Calculated properties

Task: estimate the MS-PBEl result for Sn3Hf2Se10 in C2/m, No. 12.
Answer: density of states within about 0.4 eV of the Fermi level 0.181 states/eV per atom

Task: estimate the MACE-MPA-0 (machine-learned potential) result for Zn2Cu4SiGeS8 in C2, No. 5 (+1% uniaxial strain along [010]).
Answer: volume 18.8 Å³ per atom